Simulation summary

When LiLu5Se8 (P-1, #2) is calculated with r2SCAN+rVV10, the computed bandgap is 1.63 eV.